According to r²SCAN, Sc₄HfRu in No. 123 has a ρλ along the c-axis of 38.57 10⁻¹⁶ Ω m².

At the rMS-RPBEl level, Ag₃VS₃Se in No. 160 shows a calculated min. direct gap of 1.032 eV.

At the TM level, Ti2MoPt in Fm-3m shows an E_form of -0.6 eV atom⁻¹.

At the r²SCAN level, CuAlSe₂ in No. 84 (+2.25% biaxial strain parallel to (001)) shows an energy relative to the unstrained structure of 1.916 meV/atom and an average in-plane stress (σxx + σyy)/2 (tensile > 0) of 0.469 GPa.

According to r²SCAN, ZrSi₇ in No. 225 (at the lattice parameters of ZrAl₇) has an average nearest-neighbor distance ⟨dNN⟩ of 2.877 Å and an average of the 12 shortest interatomic distances from the Si site of 2.877 Å.

At the PET-OMat-S (machine-learned potential) level, La₂CuAl in No. 25 shows a bulk modulus of 42 GPa.

According to HSE06, Nb₂Mn in No. 139 has a bulk modulus of 215 GPa.

According to HSE06+BSE, KGaSe2 in C2/c (+2.4% biaxial strain in the (001) plane) has a ground-state direct-exciton binding energy of 0.839 eV and a n at 589 nm including e–h interaction of 2.404.